DFT results

With PET-OMAD-S (machine-learned potential), we obtain for Zr3WRu2Si3 (#38) a K0 of 185 GPa.